Calculated properties

InGaZnO4 (R3m) (-2% biaxial strain in the (0001) plane) was studied in DFT (PBEsol), where its strain-induced change in total energy equals 9.370 meV per atom and its avg. in-plane stress (+ = tension) equals -6.125 GPa.
Within PBEsol+U, VMgCl6 (No. 148) (on the lattice of MgCrCl6) is found to have a N(E) within ~0.2 eV of EF of 0.483 states/eV per atom, a spin polarization near the Fermi level of 99.99 % and a largest on-site spin moment of 1.304 Bohr magnetons.
Within HSE06 hybrid DFT, ZrMo2AlN4 (P3m1) (on the lattice of WMo2AlN4) is found to have a N(E) within ~0.2 eV of EF of 0.328 states/eV per atom.
HgCd3S3Se (R3m) was studied in DFT-LDA, where its electron band mass equals 0.05 m₀.
BiY6O12 (No. 148) was studied in r2SCAN meta-GGA, where its calculated E_gap equals 0.0 eV.
Within WC, Sn4PtPd (No. 123) is found to have a heat of formation of -0.5 eV/atom.
Within PET-OMat-S (machine-learned potential), Sn3SiGe4 (Cm) (+1.5% uniaxial strain along [001]) is found to have a lowest optical-branch frequency at the BZ center (negative for an imaginary mode) of 36.57 cm⁻¹.
W5MoNb6 (No. 44) was studied in PET-MAD-S 1.6 (machine-learned potential), where its transverse elastic wave velocity in the polycrystal equals 2.185 km s⁻¹ and its ΘD (elastic) equals 284.5 K.
MoSi2-type FeAl2 (I4/mmm) was studied in DFT (PBEsol), where its B0 equals 157 GPa.
Zr2ScN3 (No. 164) was studied in AM05, where its heat of formation equals -1.9 eV/atom.
Experiment gives unstrained CrB2 (P6/mmm) a band gap of 0 eV (a metal, no gap). AlB2-type chromium diboride (+1.5% biaxial strain in the (11-20) plane) was studied in DFT-LDA, where its calculated E_gap equals 0.0 eV.
Within r2SCAN+SOC, YAcRb2Te2S2 (No. 10) is found to have a heat of formation of -1.9 eV/atom.
Within r2SCAN meta-GGA, TiAg2BaF8 (No. 10) (remark: without LO-TO splitting) is found to have a highest optical phonon frequency at Γ of 590 cm⁻¹.
Within HSE06 hybrid DFT, Cu4AuHf (No. 216) (+1% biaxial strain in the (001) plane) is found to have a calculated E_gap of 0.0 eV.
ordered TiPtS1.5Se2.5 (No. 6) (+2.25% uniaxial strain along [001]) was studied in rVV10, where its average volume per atom equals 22 Å^3/atom.
In3Pd2 (No. 164) was studied in HSE03, where its calculated E_gap equals 0.0 eV.
Within optB88-vdW, ordered Na0.5Li0.5CuS (No. 44) is found to have a hole eff. mass (directional harmonic avg.) of 0.209 m₀ and a formation energy referenced to the P63/mmc phases of NaCuS and LiCuS of 13.58 meV per atom.
Within GAM, ordered ScGa0.5Al1.5 (No. 25) is found to have a N(E) within ~0.2 eV of EF of 0.342 states/eV per atom.
Within DFT (PBEsol), Ge3Si2C3 (No. 42) is found to have an average volume per atom of 13 Å^3/atom.
Cu3ZnLa2 (No. 25) was studied in SCAN+rVV10, where its N(E) within ~0.2 eV of EF equals 0.620 states/eV per atom.
Ca4AgAs (P2/m) was studied in HSE06+D3(BJ), where its lowest optical-branch frequency at the BZ center (negative for an imaginary mode) equals 41.99 cm⁻¹.
Within HSE06 hybrid DFT, Mo2InTlO8 (No. 164) is found to have a crystallographic density Dx of 4.640 g/cc, a mean NN distance of 1.886 Å, an a of 5.858 Å, a c-axis length of 7.698 Å and a ⟨dNN⟩ (Tl site, 20-fold coordination) of 3.506 Å.
W3Cr (Cmmm) was studied in DFT (PBEsol), where its B0 equals 306 GPa.
Within r2SCAN+SOC, In2TaTi3 (No. 123) is found to have a N(E) within ~0.2 eV of EF of 0.635 states/eV per atom.